At the r2SCAN meta-GGA level, a neutral O vacancy in Ag₃LiO₂ (space group Ibam) (O-rich conditions) shows a formation energy of 1.94 eV.